According to PBE, hexagonal C2 Nb1 Ta1 (P-6) (remark: doubtful: it includes the strain energy of another functional's geometry) has a ΔE_f of -0.1 eV atom⁻¹.

At the optB88-vdW level, hexagonal S1 Se3 W2 (P-6m2) (remark: doubtful: it includes the strain energy of another functional's geometry) shows a ΔE_f of -0.6 eV atom⁻¹.